- Nb4Mn5Al (P4/mmm): BEEF-vdW (remark: doubtful: it includes the strain energy of another functional's geometry) formation enthalpy -0.15 eV per atom
- SrY4Se5 (R-3m): rMS-RPBEl (remark: doubtful: it includes the strain energy of another functional's geometry) formation enthalpy -1.80 eV per atom